First-principles data

- bixbyite In2O3 (Ia-3), Os on In's site, on the In site with 6 O neighbours at a mean 2.18 Å, net spin 3 μB at charge +2 and 2 μB at charge +1: HSE06 + one-dimensional multiphonon theory (remark: depends on where the coupling is taken; such values missed their lab check badly, and real capture can be far faster) direct MPE electron capture cross section at 450 K (initial charge +2) 5.9e-14 cm²